Computed values

At the r2SCAN level, bixbyite-type Ni₂O₃ (remark: without LO-TO splitting) shows a highest zone-center phonon of 651 cm⁻¹.
According to MACE-MPA-0 (machine-learned potential), Pd₆CuAl₂ intermetallic [Fmmm] (remark: without LO-TO splitting) has a highest zone-center phonon of 273 cm⁻¹.
At the PBEsol level, rutile GeO₂ (+1% strain along the [100] axis, no transverse cell relaxation) (remark: without LO-TO splitting) shows a highest zone-center phonon of 805 cm⁻¹. In the lab, unstrained GeO2 (rutile, P42/mnm) shows a highest zone-centre phonon of 870 cm⁻¹ (B2g Raman).
At the PET-OMat-S (machine-learned potential) level, Ti₂PtAl₃ intermetallic [Cmmm] (remark: without LO-TO splitting) shows a highest zone-center phonon of 342 cm⁻¹.
According to HSE06, Ti₄PbSiC₂ [P6̄m2] (remark: without LO-TO splitting) has a highest zone-center phonon of 632 cm⁻¹.
According to HSE06, Sc₂PSe [Pmmn] (remark: without LO-TO splitting) has a highest zone-center phonon of 360 cm⁻¹.
At the PBEsol level, CaInAsS [R3m] (remark: without LO-TO splitting) shows a highest zone-center phonon of 284 cm⁻¹.
At the PET-OMat-S (machine-learned potential) level, Ba₂SrAu intermetallic [Pmmn] (remark: without LO-TO splitting) shows a highest zone-center phonon of 113 cm⁻¹.